First-principles data

compound & case & method & remark & result \\
\hline
reaction H$_{2}$O* + F* → HF* + OH* on Mo(110) precovered with 10.7 F per nm² & supercell area of 1.12 nm² & rev-vdW-DF2 & the layer has a lower arrangement that the search missed; the layer rearranges into a higher form than its reference, and a lower one may exist & d(O–H) at the transition state for the bond being cleaved 2.68 Å; d(H–F) at the transition state for the incipient bond 0.94 Å; imaginary frequency of the transition state (magnitude, rigid slab) 78 1/cm; total net Bader charge of the adsorbed species in the TS geometry -0.56 e; ZPE correction to the forward barrier -0.10 eV \\
decomposition of surface-bound COH to surface-bound CO and hydrogen adatom on Ru(10$\bar{1}$1) & - & rev-vdW-DF2 & - & d(O–H) at the transition state for the bond being cleaved 1.34 Å; imaginary frequency of the transition state (magnitude, rigid slab) 1621 1/cm; total net Bader charge of the adsorbed species in the TS geometry -0.62 e; ZPE correction to the forward barrier -0.21 eV \\
dissociation of adsorbed OH into H* and O* on Ir(111) at an O precoverage of 9.7 nm⁻² & supercell area of 1.03 nm² & rev-vdW-DF2 & the barrier may be too high, as the path starts above the reactants' lowest state; the layer rearranges into a higher form than its reference, and a lower one may exist; the search may have missed a lower arrangement of the layer & d(O–H) at the transition state for the bond being cleaved 1.60 Å; imaginary frequency of the transition state (magnitude, rigid slab) 575 1/cm; total net Bader charge of the adsorbed species in the TS geometry -0.54 e; ZPE correction to the forward barrier -0.13 eV \\